{"compound": "Ca3FeN3", "space_group": "Cmcm", "method": "DFT-r2SCAN", "remark": "Some of its fitted couplings may be false, so none of these values can be relied on", "Néel point [K]": 40, "magnetic transition temperature from mean-field theory (MFT) [K]": 79, "asymptotic Curie temperature [K]": 7.9, "bandwidth of spin-wave excitations [meV]": 36, "spin-wave velocity along the fastest direction [km s⁻¹]": 4.4, "velocity of the slowest spin waves [km s⁻¹]": 2.1}